* dissociation step *CHCC → *CH + *C2 on the (110) facet of CoAl terminated by both Al and Co: RPBE//rev-vdW-DF2 (remark: the barrier may be too low, as DFT didn't follow the whole path) intrinsic activation energy of the surface step, from the adsorbed reactant 0.68 eV
* chlorine abstraction from adsorbed Al(CH$_{3}$CH(CH$_{2}$)CH$_{3}$)2Cl by the aluminum/rhodium-terminated (110) face of RhAl to leave Al(CH$_{3}$CH(CH$_{2}$)CH$_{3}$)2 and Cl on the surface: RPBE//rev-vdW-DF2 (remark: an adsorbate has partly split) intrinsic activation energy of the surface step, from the adsorbed reactant 0.09 eV
* Zn–Cl bond scission of ZnCl* to Zn* + Cl* over Ni(111): RPBE//rev-vdW-DF2 intrinsic activation energy of the surface step, from the adsorbed reactant 0.56 eV
* the reaction Ta(N(CH3)2)3N* → Ta(N(CH3)2)3* + N* on N-terminated ε-TaN(10-11): RPBE//rev-vdW-DF2 (remark: a lower path, on which other bonds change too, may exist) intrinsic activation energy of the surface step, from the adsorbed reactant 1.95 eV
* surface reaction SiHI* → SiI* + H* on the Ni-terminated δ-Ni$_{2}$Si(100) surface (axes b < a < c): rev-vdW-DF2 (remark: this method missed its lab check) intrinsic activation energy of the surface step, from the adsorbed reactant 0.23 eV
* reaction AlH2(hfac)* → AlH(hfac)* + H* on Al-terminated θ-CuAl2(001), hfac: hexafluoroacetylacetonate: rev-vdW-DF2 (remark: this method missed its lab check) intrinsic activation energy of the surface step, from the adsorbed reactant 0.54 eV, energy of the activated complex relative to the reactant in the gas phase -2.18 eV
* reaction Si2H6* → 2 SiH3* on Si-terminated C54-TiSi2(111) precovered with 8.8 Si per nm², periodic surface cell of 1.36 square nanometres: optB88-vdW//rev-vdW-DF2 (remark: the same calculation in rev-vdW-DF2 missed its lab check on clean surfaces' barriers) intrinsic activation energy of the surface step, from the adsorbed reactant 1.01 eV, activation energy of the reverse reaction from the separately adsorbed products 1.80 eV, energy of the activated complex relative to the reactant in the gas phase 0.56 eV
* reaction SiCl* → Cl* + Si* on Si-terminated hexagonal MoSi2(10-11): r2SCAN+rVV10//rev-vdW-DF2 (remark: the same calculation in rev-vdW-DF2 missed its lab check) intrinsic activation energy of the surface step, from the adsorbed reactant 0.84 eV
* the reaction MoO2Br2* → MoOBr2* + O* on Mo(110) precovered with 10.7 H per nm², 1.12 nm² cell: RPBE//rev-vdW-DF2 (remark: it may split as it lands; the layer rearranges into a higher form than its reference, and a lower one may exist) intrinsic activation energy of the surface step, from the adsorbed reactant 0.49 eV
* CH$_{4}$(ads) → CH$_{3}$(ads) + H(ads) on Si-terminated CoSi$_{2}$(111): r2SCAN+rVV10//rev-vdW-DF2 (remark: the same calculation in rev-vdW-DF2 missed its lab check; the barrier may be too low, as DFT didn't follow the whole path) intrinsic activation energy of the surface step, from the adsorbed reactant 1.13 eV, energy of the activated complex relative to the reactant in the gas phase 1.01 eV
* the reaction CH2CHC* → CHCHC* + H* on Ir(211): RPBE//rev-vdW-DF2 intrinsic activation energy of the surface step, from the adsorbed reactant 0.24 eV
* the reaction Ru(acac)2(CO)2* → Ru(CH3C(O)CHC(CH2)O)(acac)(CO)2* + H* on Ru(0001) precovered with 5.0 H per nm², 1.59 nm² cell, acac: acetylacetonate: optB88-vdW//rev-vdW-DF2 (remark: the same calculation in rev-vdW-DF2 missed its lab check on clean surfaces' barriers; the search may have missed a lower arrangement of the layer) intrinsic activation energy of the surface step, from the adsorbed reactant 0.11 eV, transition-state destabilization relative to the clean surface, both energies referenced to the gas (positive = less stable) 0.15 eV